According to DFT (r2SCAN), Cs3SO4H in P-43m (+1% uniaxial strain along [111]) has a hole eff. mass (directional harmonic avg.) of 0.583 m₀, a strain energy per atom of 0.108 meV per atom and an axial stress under uniaxial loading (tensile positive) of 0.266 GPa.
According to SCAN+rVV10, the tantalum niobium carbide Ta5NbC3 in P31m, #157 has a mean density of states in a window of roughly ±0.2 eV centred on EF of 0.238 states/eV per atom.
According to hybrid DFT (HSE06), SnSbSe2 in P21/m, #11 (biaxially strained by -1.5% in the (001) plane, cell otherwise fixed) has a theoretical band gap of 0.00 eV.
According to DFT (PBEsol), La4GeAsTe2 in P2/m, #10 has a min. optical phonon freq. at Γ (imag. as negative) of 65.11 cm⁻¹.